DFT results

Crystal & Symmetry & Case & Method & Remark & Surface energy [J/m²] & measured \\
\hline
In3AlP4 & Cm & (010) surface, 8.3 Å film & SevenNet-l3i5 (machine-learned potential) & - & 0.6 & - \\
rock-salt RbF(001) & - & 23.0 Å thick film & LDA (VWN) & doubtful: it includes the strain energy of another functional's geometry & 0.2 & - \\
Au3In(100) & Pmmn & 4.7 Å thick film & PET-OMat-S (machine-learned potential) & - & 0.5 & - \\
CuZnSTe & R3m & (11-20) surface, 5.7 Å film & PBEsol & - & 0.5 & - \\
beta-Si3N4(0001) & - & 5.8 Å thick film & r²SCAN & doubtful: it includes the strain energy of another functional's geometry & 2.9 & Si3N4 (phase not stated): mean surface energy 1.8 J/m² (powder, clean, not oxidised) \\
HfPdSi(010) & Pnma & 5.8 Å thick film & PBE & doubtful: it includes the strain energy of another functional's geometry & 2.3 & - \\
W2Mo(110) & Cmme & 5.1 Å thick film & PBE & doubtful: it includes the strain energy of another functional's geometry & 3.3 & - \\
SrI2 & Pnma & (100) surface, 6.3 Å film & PBE+D3 & doubtful: it includes the strain energy of another functional's geometry & 0.2 & - \\